Simulation summary

At the DFT (r2SCAN) level, BaSrAgAu intermetallic (F4̄3m) shows a mean Bader charge (Ba) of 1.15 e, a mean Bader charge (Sr) of 1.33 e, a mean Bader charge (Ag) of -1.07 e and a mean Bader charge (Au) of -1.41 e.
According to DFT (r2SCAN), Pd₃PtS₄ (palladium platinum sulfide) (P4₂/m) has a mean Bader charge (Pd) of 0.39 e, a mean Bader charge (Pt) of 0.32 e and a mean Bader charge (S) of -0.38 e.
According to r2SCAN+rVV10, Ca₂Co intermetallic (C2/m) has a mean Bader charge (Ca) of 0.97 e and a mean Bader charge (Co) of -1.91 e.
At the DFT (r2SCAN) level, MgAg₆Ga₂ intermetallic (C2/m) shows a mean Bader charge (Mg) of 1.58 e, a mean Bader charge (Ag) of -0.27 e and a mean Bader charge (Ga) of 0.01 e.